[r²SCAN+D3(BJ)-ATM] (100) MgZrN2 surface (Pnma), 9.6 Å film: EA = 2.08 eV
[AM05] KCdBiCl6 (P312), (11-20) surface, 6.9 Å film: EA = 3.62 eV
[HSE] (100) In2GaAs3 surface (Cmc21), 4.1 Å film: EA = 3.22 eV
[HSEsol+SOC] (010) AgBi2S3F surface (P21/m), 9.8 Å film: EA = 3.97 eV